DFT results

crystal, space group, case, functional, result
monoclinic NaScZn4As4, P2/m, -, DFT (LDA), volume 18.5 A^3/atom
cubic BaZrO3, -, biaxially strained by -1.5% in the (001) plane, DFT (LDA), E(ε) − E(0) 8.682 meV/atom; average in-plane stress (tensile positive) -6.384 GPa